Calculated properties

rubidium tetrachlorocuprate (P2$_1$/c, no. 14) by r2SCAN+rVV10 -> maximum atomic magnetic moment μ$_{max}$ 0.58 μB, volume magnetization μ$_{0M}$ 0.06 T, E(lowest non-FM order) − E(FM) 0.0 meV per magnetic atom
Sr$_2$FeInO$_5$ (Ima2, no. 46) by r2SCANh -> maximum atomic magnetic moment μ$_{max}$ 3.68 μB, volume magnetization μ$_{0M}$ 0.00 T, E(lowest non-FM order) − E(FM) -129 meV per magnetic atom